First-principles data

Within Boltzmann equation in the hybrid HSE06, with S's mass set to 79, 8H-zinc(II) sulfide (temperature: 300, grain: 20, mass of: S, mass: 79.0) is found to have a mean lattice thermal conductivity at 300 K by the Boltzmann equation in HSE06, with one element's mass changed of 19.24 W/(m K), a lattice thermal conductivity in its best direction at 300 K by the Boltzmann equation in HSE06, with one element's mass changed of 20.93 W/(m K), a lattice thermal conductivity in its worst direction at 300 K by the Boltzmann equation in HSE06, with one element's mass changed of 15.88 W/(m K), a ratio of the best direction's lattice thermal conductivity to the worst's at 300 K by the Boltzmann equation in HSE06, with one element's mass changed of 1.32, a mean lattice thermal conductivity with one isotope of each element at 300 K by the Boltzmann equation in HSE06, with one element's mass changed of 20.34 W/(m K) and a mean width of the phonons, as a share of their frequency, at 300 K by the Boltzmann equation in HSE06, with one element's mass changed of 0.68 %.
ZnHgO₂ (space group R3̄m) (temperature: 300, mass of: Hg, mass: 107.9) was studied in Boltzmann equation in the hybrid HSE06, with Hg's mass set to 107.9, where its mean lattice thermal conductivity at 300 K by the Boltzmann equation in HSE06, with one element's mass changed equals 7.19 W/(m K), its lattice thermal conductivity in its best direction at 300 K by the Boltzmann equation in HSE06, with one element's mass changed equals 10.83 W/(m K), its lattice thermal conductivity in its worst direction at 300 K by the Boltzmann equation in HSE06, with one element's mass changed equals 5.37 W/(m K), its ratio of the best direction's lattice thermal conductivity to the worst's at 300 K by the Boltzmann equation in HSE06, with one element's mass changed equals 2.02, its mean lattice thermal conductivity with one isotope of each element at 300 K by the Boltzmann equation in HSE06, with one element's mass changed equals 7.25 W/(m K) and its mean width of the phonons, as a share of their frequency, at 300 K by the Boltzmann equation in HSE06, with one element's mass changed equals 4.66 %.
PtVO4 (space group Cmmm) (temperature: 300, mass of: Pt, mass: 51.0) was studied in Boltzmann equation in the hybrid HSE06, with Pt's mass set to 51 (remark: without scattering by spins), where its mean lattice thermal conductivity at 300 K by the Boltzmann equation in HSE06, with one element's mass changed equals 44.01 W/(m K), its lattice thermal conductivity in its best direction at 300 K by the Boltzmann equation in HSE06, with one element's mass changed equals 66.83 W/(m K), its lattice thermal conductivity in its worst direction at 300 K by the Boltzmann equation in HSE06, with one element's mass changed equals 29.07 W/(m K), its ratio of the best direction's lattice thermal conductivity to the worst's at 300 K by the Boltzmann equation in HSE06, with one element's mass changed equals 2.30, its mean lattice thermal conductivity with one isotope of each element at 300 K by the Boltzmann equation in HSE06, with one element's mass changed equals 44.14 W/(m K) and its lattice thermal conductivity along a at 300 K by the Boltzmann equation in HSE06, with one element's mass changed equals 36.12 W/(m K).
CuAlSeS (space group I212121) (temperature: 300, mass of: Al, mass: 69.7) was studied in Boltzmann equation in the hybrid HSE06, with Al's mass set to 69.7, where its mean lattice thermal conductivity at 300 K by the Boltzmann equation in HSE06, with one element's mass changed equals 5.91 W/(m K), its lattice thermal conductivity in its best direction at 300 K by the Boltzmann equation in HSE06, with one element's mass changed equals 6.17 W/(m K), its lattice thermal conductivity in its worst direction at 300 K by the Boltzmann equation in HSE06, with one element's mass changed equals 5.56 W/(m K), its ratio of the best direction's lattice thermal conductivity to the worst's at 300 K by the Boltzmann equation in HSE06, with one element's mass changed equals 1.11, its mean lattice thermal conductivity with one isotope of each element at 300 K by the Boltzmann equation in HSE06, with one element's mass changed equals 5.94 W/(m K) and its mean width of the phonons, as a share of their frequency, at 300 K by the Boltzmann equation in HSE06, with one element's mass changed equals 3.10 %.
Within Boltzmann equation in the hybrid HSE06, with O's mass set to 64, Ga2Si2O7 (space group C2/c) (temperature: 300, mass of: O, mass: 64.0) is found to have a mean lattice thermal conductivity at 300 K by the Boltzmann equation in HSE06, with one element's mass changed of 6.92 W/(m K), a lattice thermal conductivity in its best direction at 300 K by the Boltzmann equation in HSE06, with one element's mass changed of 8.07 W/(m K), a lattice thermal conductivity in its worst direction at 300 K by the Boltzmann equation in HSE06, with one element's mass changed of 6.24 W/(m K), a ratio of the best direction's lattice thermal conductivity to the worst's at 300 K by the Boltzmann equation in HSE06, with one element's mass changed of 1.29, a mean lattice thermal conductivity with one isotope of each element at 300 K by the Boltzmann equation in HSE06, with one element's mass changed of 6.96 W/(m K) and a mean width of the phonons, as a share of their frequency, at 300 K by the Boltzmann equation in HSE06, with one element's mass changed of 1.13 %.
Within Boltzmann equation in the hybrid HSE06, with Sr's mass set to 24.3, SrMg2N2 (space group P-3m1) (temperature: 300, mass of: Sr, mass: 24.3) is found to have a mean lattice thermal conductivity at 300 K by the Boltzmann equation in HSE06, with one element's mass changed of 14.05 W/(m K), a lattice thermal conductivity in its best direction at 300 K by the Boltzmann equation in HSE06, with one element's mass changed of 15.01 W/(m K), a lattice thermal conductivity in its worst direction at 300 K by the Boltzmann equation in HSE06, with one element's mass changed of 12.15 W/(m K), a ratio of the best direction's lattice thermal conductivity to the worst's at 300 K by the Boltzmann equation in HSE06, with one element's mass changed of 1.24, a mean lattice thermal conductivity with one isotope of each element at 300 K by the Boltzmann equation in HSE06, with one element's mass changed of 14.33 W/(m K) and a mean width of the phonons, as a share of their frequency, at 300 K by the Boltzmann equation in HSE06, with one element's mass changed of 1.65 %.
MoYO₃ (space group Pnma) (temperature: 300, mass of: Y, mass: 138.9) was studied in Boltzmann equation in the hybrid HSE06, with Y's mass set to 138.9 (remark: without scattering by spins), where its mean lattice thermal conductivity at 300 K by the Boltzmann equation in HSE06, with one element's mass changed equals 2.42 W/(m K), its lattice thermal conductivity in its best direction at 300 K by the Boltzmann equation in HSE06, with one element's mass changed equals 2.95 W/(m K), its lattice thermal conductivity in its worst direction at 300 K by the Boltzmann equation in HSE06, with one element's mass changed equals 1.96 W/(m K), its ratio of the best direction's lattice thermal conductivity to the worst's at 300 K by the Boltzmann equation in HSE06, with one element's mass changed equals 1.51, its mean lattice thermal conductivity with one isotope of each element at 300 K by the Boltzmann equation in HSE06, with one element's mass changed equals 2.44 W/(m K) and its lattice thermal conductivity along a at 300 K by the Boltzmann equation in HSE06, with one element's mass changed equals 2.95 W/(m K).
AlInCu₂Se₄ (space group I4̄) (temperature: 300, mass of: Al, mass: 114.8) was studied in Boltzmann equation in the hybrid HSE06, with Al's mass set to 114.8, where its mean lattice thermal conductivity at 300 K by the Boltzmann equation in HSE06, with one element's mass changed equals 5.78 W/(m K), its lattice thermal conductivity in its best direction at 300 K by the Boltzmann equation in HSE06, with one element's mass changed equals 6.32 W/(m K), its lattice thermal conductivity in its worst direction at 300 K by the Boltzmann equation in HSE06, with one element's mass changed equals 5.51 W/(m K), its ratio of the best direction's lattice thermal conductivity to the worst's at 300 K by the Boltzmann equation in HSE06, with one element's mass changed equals 1.15, its mean lattice thermal conductivity with one isotope of each element at 300 K by the Boltzmann equation in HSE06, with one element's mass changed equals 5.81 W/(m K) and its mean width of the phonons, as a share of their frequency, at 300 K by the Boltzmann equation in HSE06, with one element's mass changed equals 2.70 %.